DFT (PBEsol) predicts that ZrTi2Ag3Zn3In3 (Cmm2) has a formation energy of -0.16 eV/atom.
MS0 predicts that LuCoSi (P4/nmm) has a formation energy of -0.68 eV/atom.
WC gives CaAgZn2 (R-3m) (remark: doubtful: it includes the strain energy of another functional's geometry) a formation energy of -0.19 eV/atom.
DFT-LDA predicts that Ti2MnFePt4 (Cmmm) (remark: doubtful: it includes the strain energy of another functional's geometry) has a formation energy of -0.63 eV/atom.
DFT (PBEsol) predicts that CsK2Ag3Sb2 (R-3m) has a formation energy of -0.34 eV/atom.
r²SCAN+SOC predicts that ordered Sn0.5Ge0.5Pb3 (P3m1) (remark: doubtful: it includes the strain energy of another functional's geometry) has a formation energy of 0.23 eV/atom.
r2SCAN meta-GGA predicts that La2AgAu (R-3m) has a formation energy of -0.43 eV/atom.
HSE06 hybrid DFT predicts that Ti2PdSi2 (P4/mbm) (remark: doubtful: it includes the strain energy of another functional's geometry) has a formation energy of -0.88 eV/atom.